Calculated properties

[HSE06 on r2SCAN geometries] InGaZnO4 quenched into the amorphous state at 270 K ps⁻¹, O atom (neighbours Ga at 1.82 Å (which has 4 O), In at 2.12 Å (4 O), In at 2.18 Å (6 O), In at 2.47 Å (5 O); 3.09 Å from the defect) at an O vacancy holding one H (charge 0; as H on metal; the missing O was bonded to 2 In, 1 Ga and 1 Zn; nearest metals In at 2.1 Å, Zn at 2.2 Å, In at 2.3 Å, Ga at 3.2 Å and Ga at 3.4 Å) (remark: a learned potential made the glass; it may ionize in a larger cell; this form is never the stable one in HSE06): s-channel spin population in the atom's projector augmented-wave sphere = 0.010 electrons, p-orbital spin population in the atom's PAW sphere = 0.044 electrons